Compound  Symmetry  System  Theory  Remark  Result
glassy As2Se3  -  one NH3 molecule, most favorable site in one cell, center to nearest glass atom 2.97 Å before insertion, shortest contact after insertion 2.64 Å for N–As, no thermal motion  r2SCAN+rVV10  a learned potential made the glass  harmonic wavenumber of the guest with the glass held still (7th highest mode) 460 cm-1; harmonic wavenumber of the guest with the glass held still (8th highest mode) 420 cm-1; harmonic wavenumber of the guest with the glass held still (9th highest mode) 210 cm-1; harmonic wavenumber of the guest with the glass held still (10th highest mode) 180 cm-1; harmonic wavenumber of the guest with the glass held still (11th highest mode) 120 cm-1
Ir  Fm-3m  cleavage through a sheet of Mo on Ir sites in the (111) plane, 3.91 Mo per nm² or 1 per 4 primitive cells of the plane, neutral cell, cut between atomic planes 2.22 Å apart  PBEsol on rescaled r2SCAN geometries  the same calculation in r2SCAN missed its lab check  change in the relaxed work of separation per Mo atom (its segregation energy from the crystal to the new surface, negative if it embrittles) 0.38 eV; relative change in the relaxed work of separation (from the pure crystal's) 4.4 %
aqueous-phase scission of the molybdenum–oxygen bond in MoO2(OH)-OMoO2OH (a molecular model for MoO3) by the HF2⁻ ion  -  3 additional explicit waters, etchant concentration 1 mol/L, via initial coordination of the entering group to the metal  PBE0-D3(BJ)/SMD//B3LYP-D4  this method missed its lab check; includes the metal's uptake of water; the metal may hold too few waters; forms with a further bridge, which can be much lower, were left out  Gibbs energy of the reactant complex relative to the separated reactants (25 °C) -12.5 kJ/mol
Al(CH3)3(a) → Al(CH3)2(a) + CH3(a) on chlorine-precovered molybdenum (321) at 7.2 Cl nm⁻²  -  cell cross-section 1.11 nm^2  harmonic transition-state theory on r2SCAN+rVV10//rev-vdW-DF2  the same calculation in rev-vdW-DF2 missed its lab check on clean surfaces' barriers; an adsorbed state may be short-lived; the layer rearranges into a higher form than its reference, and a lower one may exist; may be too fast, as any rise to the separated fragments isn't counted  log10 of the forward rate constant in s⁻¹ (200 °C) 12.3; log10 of the forward rate constant in s⁻¹ (300 °C) 12.5; log10 of the forward rate constant in s⁻¹ (400 °C) 12.7